Simulation summary

crystal	symmetry	case	functional	remark	result
PdPtGa	No. 62	(210) surface plane	DFT (r2SCAN)	on (210), nearest to Pt	DFT-r2SCAN energy of side-by-side CH4 dissociation products 0.25 eV
β-bismuth(III) oxide	-	element: O, temperature: 1200, vacancies: 2	PET-MAD, by classical dynamics	from simulated cells that differ widely	log10 of the O tracer diffusion coefficient (or its upper bound) at 1200 K with 2% O vacancies, from MD with a universal interatomic potential -5.38 cm²/s; base-10 logarithm of the oxygen ion conductivity (or its upper limit) at 1200 K with 2% vacancies on the oxygen sublattice from molecular dynamics using a universal machine-learning potential 0.04 S/cm; O diffusion activation energy Ea (2% of O sites vacant, MD with a universal MLIP) 1.30 eV
CaYGaGeTe2	No. 166	(0001) surface plane	r2SCAN+rVV10	-	work function Φ 5.93 eV
Mg7Zn8AlOF31	No. 8	-	r2SCAN+rVV10	-	heat of formation -3.22 eV atom⁻¹